At the ωB97M-V/SMD//B3LYP-D4 level, the aqueous cleavage of the Si-O bond of Si(OH)2-O in the ring Si(OH)2O(SiH2O) (a cluster model of strained SiO2) by HF with H3O⁺ (3 further explicit waters, etchant at 1 mol/L, its parts already together, an alternative to the lowest path found, associative path) (remark: this method missed its lab check; a structure keeps a stray imaginary mode) shows a Δ‡G at 25 °C (greatest increase from the reactants or any preceding local minimum) of 39.3 kJ mol⁻¹.

According to DLPNO-CCSD(T)/CBS//B3LYP-D4 plus ωB97M-V/SMD solvation, the oxidation of the Si–Si bond in the silicon cluster model SiH2(OH)-Si(OH)3 by HO2⁻ in aqueous solution (reactants plus 3 explicit H2O, etchant conc. 1 M, multistep oxidative route) (remark: this method missed its lab check) has a Δ‡G at 25 °C (greatest increase from the reactants or any preceding local minimum) of 31.3 kJ mol⁻¹ and a decadic logarithm of the Eyring–Polanyi rate per bond in s⁻¹ at 25 °C with etchant at 1 mol dm⁻³ of 7.3.

According to ωB97M-V/C-PCM//B3LYP-D4, Sc–O bond cleavage in Sc(OH)F(H2O)-OSc(OH)2(H2O) (a cluster model of Sc2O3) by HF together with H3O⁺ in aqueous solution (route starting with metal binding of the new group, in 1 M pre-associated etchant with 3 extra explicit solvent waters) (remark: this method missed its lab check; the metal has fewer neighbors than in many solids, so may react far more easily than its film; the metal may hold too few waters; ωB97M-V's barriers on metals are below measured ones; forms with a further bridge, which can be much lower, were left out) has a Δ‡G at 25 °C (greatest increase from the reactants or any preceding local minimum) of 58.1 kJ mol⁻¹ and a log₁₀(k_TST/s⁻¹) per bond (25 °C, [preassociated etchant] = 1 M) of 2.6.

According to LC-ωPBE-D3(BJ)/SMD//B3LYP-D4, the aqueous cleavage of the Si-O bond of Si(OSiH3)2(CH3)-OSiH3 (a cluster model of a low-k organosilicate) by water (helped by H2PO4⁻) (explicit solvation by 3 further H2O, 1 mol dm⁻³ etchant, by an associative mechanism) (remark: this method missed its lab check) has a Δ‡G at 25 °C (greatest increase from the reactants or any preceding local minimum) of 81.1 kJ mol⁻¹ and a decadic logarithm of the Eyring–Polanyi rate per bond in s⁻¹ at 25 °C with etchant at 1 mol dm⁻³ of -1.4.

According to r2SCAN-D4/SMD//B3LYP-D4, the aqueous cleavage of the Ge-O bond of GeH2(GeH3)-OH (a cluster model of germanium) by H2O2 (keeping its O-O bond) (explicit solvation by 3 further H2O, 1 mol dm⁻³ etchant, by an associative mechanism) (remark: this method missed its lab check) has a Δ‡G at 25 °C (greatest increase from the reactants or any preceding local minimum) of 78.5 kJ mol⁻¹ and a decadic logarithm of the Eyring–Polanyi rate per bond in s⁻¹ at 25 °C with etchant at 1 mol dm⁻³ of -1.0.

At the r2SCAN-D4/SMD//B3LYP-D4 level, the aqueous cleavage of the Si-N bond of Si(NH2)2(OH)-NHSiH3 (a cluster model of silicon nitride) by HO2⁻ (keeping its O-O bond) (extra explicit waters: 3, etchant: 1 M, mechanism: associative, path: alternative to the lowest found) (remark: this method missed its lab check; ωB97M-V's Si-N barriers are far below those from measured etch rates) shows a Δ‡G at 25 °C (greatest increase from the reactants or any preceding local minimum) of 44.6 kJ mol⁻¹.

At the PBE0-D3(BJ)/SMD//B3LYP-D4 level, the aqueous cleavage of the Si-H bond of Si(GeH3)(SiH3)2-H (a cluster model of SiGe) by HF (3 further explicit waters, etchant at 1 mol/L, associative path) (remark: this method missed its lab check) shows a Δ‡G at 25 °C (greatest increase from the reactants or any preceding local minimum) of 84.1 kJ mol⁻¹ and a decadic logarithm of the Eyring–Polanyi rate per bond in s⁻¹ at 25 °C with etchant at 1 mol dm⁻³ of -1.9.

At the PBE0-D3(BJ)/SMD//B3LYP-D4 level, Si–N bond cleavage by aqueous HF2⁻ in the silicon nitride cluster model Si(NH2)(OH)2-NH2 (extra explicit waters: 3, etchant: 1 M, mechanism: associative, path: alternative to the lowest found) (remark: this method missed its lab check; ωB97M-V's Si-N barriers are far below those from measured etch rates) shows a Δ‡G at 25 °C (greatest increase from the reactants or any preceding local minimum) of 46.1 kJ mol⁻¹.